Calculated properties

Calculations on a Pt substitutional on Zn in chalcopyrite ZnSnAs2 (1 in 8) with r²SCAN+SOC (remark: doubtful: it includes the strain energy of another functional's geometry) yield a substitutional energy of 1.1 eV.